Q: What does DFT (LDA) give for hexagonal InPd₃ (0001) in P6₃/mmc, No. 194 (11.3 Å film) (remark: doubtful)?
A: The work function Φ is 5.13 eV.

Q: What does DFT (r2SCAN) give for a C dopant on a N site (C_N) (next to 6 Nb) in hexagonal MoNb₃N₄ in P-6m2, No. 187 (1 in 16)?
A: The electronic DOS in a window of about ±0.4 eV centered on the Fermi energy is 0.318 states/eV per atom.

Task: estimate the r2SCAN+D3(BJ)-ATM result for trigonal Cu₂RhMg₃ (10-10) in P-3m1, No. 164 (11.4 Å film) (remark: doubtful).
Answer: electronic DOS in a window of about ±0.2 eV centered on the Fermi energy 0.354 states/eV per atom

Q: What does DFT (PBEsol) give for the neutral Se vacancy (V_Se) in orthorhombic La₂AsSe in Pmmn, No. 59 (32-atom cell, from the pure elements)?
A: The energy of formation is 4.73 eV.

Task: estimate the DFT (LDA) result for cubic Al₇Ti in Fm-3m, No. 225.
Answer: electronic DOS in a window of about ±0.4 eV centered on the Fermi energy 0.614 states/eV per atom

Q: What does PET-OMat-S (machine-learned potential) give for a neutral Zn vacancy in CdZnIn4O8 in R3m (56-atom cell, from the pure elements)?
A: The energy of formation is 4.92 eV.

Task: estimate the DFT (r2SCAN) result for rhombohedral CuK₄RbSb₂ (11-20) in R-3m, No. 166 (11.8 Å film).
Answer: avg. NN distance rNN 3.086 Å, slab thickness between the outermost nuclei 9.789 Å and shortest interatomic distance 2.476 Å

Q: What does hybrid DFT (HSE06) give for monoclinic CaSr₆Ba₂ (1 1 0) in C2/m, No. 12 (10.8 Å film) (remark: doubtful: it includes the strain energy of another functional's geometry)?
A: The γ_surf is 0.38 J m-2.

Q: What does DFT (r2SCAN) give for tetragonal ordered MgS₀.₅Te₀.₅ (1 1 0) in I-42d, No. 122 (10.7 Å film)?
A: The ionization potential (IP) is 6.04 eV.

Task: estimate the hybrid DFT (HSE06) result for a Si dopant on a C site (Si_C) in hexagonal Cr₄GeC₂As in P-6m2, No. 187 (1 in 8).
Answer: electronic DOS in a window of about ±0.4 eV centered on the Fermi energy 0.206 states/eV per atom, spin polarisation near the Fermi level 2.66 %, total spin moment per cell 44.12 μB and maximum atom-resolved spin moment 2.944 μB

Q: What does DFT (r2SCAN) give for the (010) surface of Hf5Zr2N2 in C2/m (4.4 Å film)?
A: The electronic DOS in a window of about ±0.2 eV centered on the Fermi energy is 0.534 states/eV per atom.

Q: What does DFT (LDA) give for a neutral Zn interstitial (Znᵢ) in orthorhombic ZnCd₃Se₂Te₂ in Amm2, No. 38 (32-atom cell)?
A: The calculated electronic gap between occupied and empty levels is 0.150 eV.

Q: What does hybrid DFT (HSE06) give for rhombohedral NiSc₇Br₁₂ in R-3, No. 148 (remark: doubtful)?
A: The calculated largest Eg near the Fermi energy is 0.998 eV.

Q: What does WC give for neutral interstitial F (Fᵢ) in monoclinic TiHf₂GeO₈ in P2/m, No. 10 (24-atom cell)?
A: The total spin moment per cell is 1 μB and the maximum atom-resolved spin moment is 0.311 μB.

Q: What does DFT (r2SCAN) give for a Sb dopant on a Te site (Sb_Te) in trigonal Ca₂TeCl₂ in P-3m1, No. 164 (1 in 6)?
A: The doped-site bond distance d_avg, averaged over the 6 nearest neighbours is 3.167 Å.

Task: estimate the hybrid DFT (HSE06) result for Ag substituting for Ni in VNi in P4/nmm (1 in 16).
Answer: electronic DOS in a window of about ±0.4 eV centered on the Fermi energy 0.608 states/eV per atom

Task: estimate the optPBE-vdW result for tetragonal ReCs₂FBr₅ (1 0 0) in I4mm, No. 107 (14.9 Å film) (remark: not the ground state).
Answer: electron affinity (EA) 4.78 eV

Q: What does TASK give for Li2HgBr4 in I-42m?
A: The calculated largest Eg near the Fermi energy is 3.615 eV and the calculated electronic gap between occupied and empty levels is 3.615 eV.

Q: What does DFT (PBEsol) give for orthorhombic Sn₂Ni₈Sb in Immm, No. 71?
A: The electronic DOS in a window of about ±0.4 eV centered on the Fermi energy is 0.790 states/eV per atom.

Task: estimate the PET-MAD-S 1.6 (machine-learned potential) result for orthorhombic Ga₂Al₂La₃ in Immm, No. 71.
Answer: incompressibility 49 GPa

Q: What does DFT (r2SCAN) give for a Zn dopant on a Co site (Zn_Co) in tetragonal Al₂Ni₂PtCo in P4mm, No. 99 (1 in 4) (remark: doubtful: the result may have an error that comes from the set-up or the analysis)?
A: The doped-site bond distance d_avg, averaged over the 13 nearest neighbours is 2.711 Å.

Q: What does optB86b-vdW give for orthorhombic Al₄AgAu₃La₂ in C222, No. 21?
A: The electronic DOS in a window of about ±0.4 eV centered on the Fermi energy is 0.553 states/eV per atom.

Task: estimate the PET-OMat-S (machine-learned potential) result for MgZr6Sn in P-6m2.
Answer: formation energy per atom -0.18 eV per atom

Q: What does DFT (r2SCAN) give for a Nb dopant on a Si site (Nb_Si) in pyrochlore indium disilicate (1 in 8)?
A: The substitution energy is 1.69 eV.

Task: estimate the DFT (PBEsol) result for S substituting for Br (next to 2 Ca) in Rb2CaBr4 in C2/m (1 in 20) (remark: doubtful: two programs disagree under PBEsol).
Answer: maximum atom-resolved spin moment 0.668 μB

Task: estimate the hybrid DFT (HSE06) result for the (11-20) surface of Pb4SnS5 in R-3m (4.2 Å film).
Answer: electron affinity (EA) 2.91 eV

Q: What does DFT (r2SCAN) give for triclinic Au₂C₃SeS₂ in P-1, No. 2 (remark: doubtful: it includes the strain energy of another functional's geometry)?
A: The Au₂C₃S₃–Au₂C₃Se₃ mixing energy (P-1 endmembers as reference) is 0.685 meV atom⁻¹.

Task: estimate the PET-MAD-S 1.6 (machine-learned potential) result for monoclinic Sc₂Y₃ in C2/c, No. 15.
Answer: incompressibility 41 GPa

Task: estimate the rVV10 result for a 2D slab of CdI2-type cobalt(II) bromide (1 layer).
Answer: maximum atom-resolved spin moment 2.495 μB

Q: What does DFT (PBEsol) give for a neutral Ge vacancy (4-fold site) in Ca2Zn4AlGe3 in P-4m2 (40-atom cell)?
A: The electronic DOS in a window of about ±0.4 eV centered on the Fermi energy is 0.229 states/eV per atom.

Q: What does hybrid DFT (HSE06) give for H substituting for O (site 1 of 4) in Ba2ZnO3 in C2/c (1 in 12)?
A: The calculated largest Eg near the Fermi energy is 3.798 eV and the calculated electronic gap between occupied and empty levels is 0.000 eV.

Q: What does DFT (PBEsol) give for tetragonal PtRh₄Ti₅ (1 0 1) in P4/mmm, No. 123 (11.4 Å film)?
A: The work function Φ is 4.08 eV.